Formula; Space group; System; Method; Remark; Result
amorphous In-Ga oxide (In:Ga = 3:1); -; In atom (bonded to 5 O at 2.05 to 2.23 Å), defect-free, quenched sample 2; HSE06 on r2SCAN geometries; "such values missed their lab check, which had only other elements; a learned potential made the glass"; ¹¹⁵In quadrupolar coupling constant C_Q 192 MHz
wurtzite ZnO; -; V_O, charge-state-specific ground-state geometry; DD-r2SCAN; not checked against measurements; "relaxation volume of the defect with charge +2, electron chemical potential at the VBM 14.0 Å³; relaxation volume in charge state +2 with the Fermi level at the conduction band minimum 19.0 Å³; strain derivative of the defect formation energy, dE_f/dε, for biaxial tension in the (001) plane, q = +2, E_F at the VBM -180 meV/%; ∂E_form/∂ε for [100] uniaxial loading with free lateral relaxation, tensile strain positive, charge +2, Fermi energy at the VBM -49 meV/%"
hydrogen interstitial defect in amorphous In-Ga-Zn oxide of metal composition In:Ga:Zn = 3:1:1; -; -; r2SCAN + transition-state theory; "a learned potential made the glass; the activation energy is too high, to judge by measurements"; standard deviation among samples of the activation energy of the defect diffusivity D, charge +1, 100 to 400 °C 0.13 eV
InAs (F-43m) with a substitutional germanium concentration of 1.1×10²¹ cm⁻³ (6.25% of the arsenic sublattice); -; non-SOC calculation, ordered array of charge-neutral dopants, undoped r2SCAN+rVV10 cell parameters; LAK on r2SCAN geometries; the same calculation in HSE06 missed its lab check; "energy upshift ΔE of the fundamental absorption edge 0.435 eV; optical m* for p-type carriers 0.497 m0; unscreened plasma energy ħω_p 1.76 eV"
β-Si3N4; P6_3/m; Ge_N, charge -1, on the N site with 3 Si at 1.73 to 1.74 Å, atom: N with 3 Si at 1.69 to 1.77 Å, 2.8 Å from the defect; HSE06 ΔSCF on r2SCAN geometries; such values missed their lab check; "ΔE_B(N 1s) relative to the same site in the perfect lattice -1.09 eV; N 1s core-level binding energy shift relative to the average over N sites in the perfect crystal -0.99 eV"
scission of surface-bound SiCl3CH3 into surface-bound CH3 and SiCl3 on W(110); -; -; RPBE//rev-vdW-DF2; not checked against measurements; reaction energy relative to isolated adsorbed species, without coadsorbate interactions -1.30 eV
NiAs-type IrSn; P6_3/mmc; -; HSE06; not checked against measurements; "product of bulk resistivity and electron mean free path for current along a, with constant mean free path 9.96 ×10⁻¹⁶ Ω m²; ρ₀λ product along c (constant mean free path approximation) 15.8 ×10⁻¹⁶ Ω m²; (ρ₀λ)_avg, average over transport directions, constant mean free path 11.4 ×10⁻¹⁶ Ω m²"
amorphous phase of In-Ga-Zn-O with 4:1:1 cation stoichiometry; -; "In atom (bonded to 6 O; 3.82 Å from the defect) at an O vacancy holding one H (charge +1; as H on metal; the missing O was bonded to 4 In; nearest metals In at 2.0 Å, In at 2.1 Å, In at 2.2 Å, In at 2.8 Å and In at 3.7 Å)"; HSE06 on r2SCAN geometries; "such values missed their lab check, which had only other elements; a learned potential made the glass"; ¹¹⁵In quadrupolar coupling constant C_Q 132 MHz
B-Ta2O5; -; Al_Ta; r2SCAN with HSE06 band edges; -; "zero-phonon line for electron capture in charge state -1 3.49 eV; structural relaxation energy after a defect of charge -1 captures an electron 1.80 eV; average phonon energy ⟨ħω⟩ for electron trapping at a defect of charge -1 53 meV; Huang–Rhys factor S (lower bound, electron capture, q = -1) 33.9; classical nonradiative multiphonon (NMP) barrier for electron capture in charge state -1 0.39 eV; spectral width of the emission at T = 300 K (e⁻ capture, initial q = -1) 0.83 eV"
H loss from cyclo[C(CHCH3)CHCHCHCH]* to the surface, giving cyclo[C(CHCH2)CHCHCHCH]* + H*, on Al/Co-terminated CoAl(110); -; -; rev-vdW-DF2; this method missed its lab check; "activation energy (E_a) relative to the adsorbed reactant state 0.26 eV; E_a,app (from the gas-phase reactant) -2.14 eV"
β-Ga2O3; C2/m; Rh_Ga, charge-state-specific ground-state geometry; DD-r2SCAN; not checked against measurements; "relaxation volume in charge state 0 2.4 Å³; rate of change of formation energy with (001) in-plane biaxial tensile strain at charge 0 -49 meV/%; strain derivative of the defect formation energy under uniaxial tension along [100], charge state 0 -9 meV/%"
gas-phase reaction Zn(C2H5)(acac) → ZnH(acac) + C2H4; -; acac: acetylacetonate; transition-state theory on ωB97M-V//PBE0-D3(BJ) with Lindemann falloff; this method missed its lab check on main-group rates; log10(k/s⁻¹) at 300 °C and 100 Pa N2 -5.9
gaseous IrClBr2; -; name: dibromochloroiridium; ωB97M-V without VV10//ωB97X-D3(BJ); -; dipole moment μ 0.74 D
amorphous Ga-Zn mixed oxide with a molar Ga-to-Zn ratio of 1:1; -; "Zn atom (bonded to 4 O; 3.89 Å from the defect) at an O vacancy (charge +2; the missing O was bonded to 2 Ga and 1 Zn; nearest metals Ga at 1.9 Å, Ga at 2.0 Å, Zn at 2.2 Å, Zn at 3.1 Å and Ga at 3.2 Å)"; HSE06 on r2SCAN geometries; "such values missed their lab check; a learned potential made the glass"; ⁶⁷Zn quadrupole coupling constant (C_Q) 28.0 MHz
reaction AlH(N(CH3)3)* → AlH* + N(CH3)3* on Al-terminated θ-CuAl2(001); -; -; harmonic transition-state theory on r2SCAN+rVV10//rev-vdW-DF2; the same calculation in rev-vdW-DF2 missed its lab check on barriers; "log10 k_fwd (s⁻¹) at 200 °C 6.7; log10 k_fwd (s⁻¹) at 300 °C 7.8; log10 k_fwd (s⁻¹) at 400 °C 8.7; log10 of the reverse rate coefficient in s⁻¹ per surface site at 300 °C, for unit coverages of the reacting species 8.1"
quartz (SiO2); P3_221; Te_O, total spin moment of 2 μB in the +2 charge state and 1 μB in the +1 charge state, with a metastable structure in the +2 charge state; r2SCAN; "one vibration describes it poorly; from an extrapolated curve; such values missed their lab check"; mean number of phonons emitted (Huang–Rhys factor) on relaxing in charge state +2 from the charge +1 geometry 36